Formula & Symmetry & Case & Functional & Remark & Result \\
\hline
reaction Al(CH$_3$)F* → Al(CH$_3$)* + F* on Al/Rh-terminated RhAl(110) precovered with 6.9 Al(CH$_3$) per nm² & - & surface cell area 1.01 nm² & rev-vdW-DF2 & this method missed its lab check on clean surfaces' barriers; the surface itself rearranges; the layer rearranges into a higher form than its reference, and a lower one may exist; the saddle has no imaginary mode on a rigid slab & reverse activation barrier from the separately adsorbed products 1.19 eV \\
product complex of the gas-phase ligand exchange Nb(N(CH3)2)5 + Si2H6 → NbH(N(CH3)2)4 + CH3N(CH3)SiH2SiH3 & - & S = 0 & ωB97M-V//ωB97X-D3(BJ) & not checked against measurements & enthalpy at 298 K relative to the separated reactants -13.4 kJ/mol \\
gaseous AsCl2(NiPr2) & - & name: dichloro(diisopropylamino)arsine & r²SCAN-D4//ωB97X-D3(BJ) & not checked against measurements; the ion is at best metastable & adiabatic ionization energy 7.73 eV \\
clean (110) facet of NiAl & - & ordered monolayer of the alcohol C12H26O (R-OH → RO* + ½ H2, R = dodecyl) & optB88-vdW on rev-vdW-DF2 geometries & this kind of calculation missed its lab check & packing density with the lowest energy per molecule (out of 3.46 and 4.33) 4.33 molecules/nm² \\
the reaction 5 Mo(C6H6)2(g) + 3 SiCl4(g) + 6 H2(g) → Mo5Si3(s) + 10 C6H6(g) + 12 HCl(g) & - & - & CCSD(T) with measured sublimation enthalpies and rev-vdW-DF2's formation energy of the solid & - & reaction enthalpy at 298 K -2.69 eV \\
SiF$_2$ on Si-terminated HfSi(210) (b < c < a setting) & - & - & detailed balance with unit sticking on r²SCAN+rVV10//rev-vdW-DF2 & the same calculation in rev-vdW-DF2 missed its lab check on binding energies & log10 of the desorption rate constant in s⁻¹ (200 °C) -5.9; log10 of the desorption rate constant in s⁻¹ (300 °C) -2.0; log10 of the desorption rate constant in s⁻¹ (400 °C) 0.8 \\
the reaction Ru(cyclo[C(CHCH3)CHCHCHCHCH])(chd)* → Ru(chd)* + cyclo[C(CHCH3)CHCHCHCHCH]* on Ru(0001) & - & chd: 1,3-cyclohexadiene & harmonic transition-state theory on r²SCAN+rVV10//rev-vdW-DF2 & the same calculation in rev-vdW-DF2 missed its lab check on barriers; an adsorbate's ring lies on the surface, and has nearly left its metal; the barrier may be too low, as DFT didn't follow the whole path & log10 of the forward rate constant in s⁻¹ (200 °C) 8.5; log10 of the forward rate constant in s⁻¹ (300 °C) 9.2; log10 of the forward rate constant in s⁻¹ (400 °C) 9.7 \\
wurtzite AlN & - & W at the Al position, total spin moment of 1 μB in the +2 charge state and 2 μB in the +1 charge state & HSE06 & such values missed their lab check & emission width at 0 K (electron capture at charge +2) 0.51 eV; emission width at 0 K (hole capture at charge +1) 0.50 eV \\
H-covered Ge(001)-2×1 & - & reaction Si2H6(g) + H* → Si2H5* + H2(g) (exchange with a surface group; the molecule's Si atom gives one of its own H atoms to the leaving group, and takes the surface's) at a surface Sn atom next to Ge, 2.56 nm² cell & r²SCAN+rVV10 & - & length of the new Si-Sn bond in the product 2.58 Å; length of the new Si-H bond in the product 1.49 Å \\
amorphous oxide with a metal composition of In:Ga:Zn = 2:3:1 & - & In atom (bonded to 5 O at 2.07 to 2.24 Å), sample 4, generated by quenching, no defect introduced & r²SCAN with semicore states & such values missed their lab check, which had only other elements; a learned potential made the glass & quadrupole coupling C_Q of ¹¹⁵In 364 MHz \\
Co & P63/mmc & C migration by the interstitial mechanism, ferromagnetic & RPBE & this method missed its lab check on diffusivities & migration barrier for diffusion within the (001) plane (without zero-point energy) 1.28 eV; migration barrier for diffusion within the (001) plane (with zero-point energy) 1.24 eV \\
diamond cubic Si & - & complex of Ge at a substitutional site and N at a substitutional site, total spin moment of 0 μB in the +1 charge state and 1 μB in the 0 charge state & DD-r²SCAN & - & transition level above valence band (+1/0) 0.21 eV; transition level below conduction band (+1/0) 0.94 eV \\
($\bar{1}$11)-oriented HfF$_4$ surface & - & reaction Hf* + 4 F* + Si(CH3)3(OCH3)(g) → Hf vacancy + HfF3(OCH3)(g) + SiF(CH3)3(g) at a top Hf atom (originally bonded to 6 F), 1.78 nm² surface cell & rev-vdW-DF2//r²SCAN+rVV10 & r2SCAN+rVV10 missed its lab check on which materials etch & overall reaction energy per atom removed 2.18 eV \\
formation of CH$_2$OH* and H* from CH$_3$OH* on the Mo(321) slab with Cp preadsorbed at a surface density of 2.4 nm⁻² & - & surface cell area 1.67 nm² & rev-vdW-DF2 & this method missed its lab check on clean surfaces' barriers; the layer has a lower arrangement that the search missed; the clean surface's cell may differ in width & energy of the transition state less that on the clean surface, both relative to the gas 0.50 eV \\
reaction SiH4* + Cl* → SiH3* + HCl* on Si-terminated PtSi(011) (axes b < a < c) precovered with 6.3 Cl per nm² & - & surface cell area 1.58 nm² & RPBE//rev-vdW-DF2 & only an estimate, as no saddle converged & energy of the transition state less that on the clean surface, both relative to the gas 1.63 eV \\
bare GaN(10-10) & - & surface Ga atom (bonded to 3 N, and to O of the adsorbate; 0.1 Å below the adsorbate-free surface's top heavy atom) beside intact adsorbed MeOH, coverage 1.01 per nm² & r²SCAN ΔSCF on r²SCAN+rVV10 geometries & its lab check passed, but had no case like this; at best metastable, as a reacted form is lower & core-level Ga 2p3/2 binding-energy shift (relative to the substrate's own line) 0.51 eV; initial-state part of the Ga 2p3/2 shift (relative to the substrate's own line) 0.29 eV; final-state (screening) part of the Ga 2p3/2 shift (relative to the substrate's own line) 0.22 eV \\